Compound; Space group; Method; Remark; Hole effective mass (harmonic mean over directions) [mₑ]
Al2SnSe; I-42d; HSE03; doubtful; 0.491
Ca10N4Se3S; P1; vdW-DF3-opt2; doubtful; 0.607
SnCd2HgS4; I-4; r²SCAN; -; 0.906
LiCu3Cl4; I-42m; PBEsol+U; -; 1.194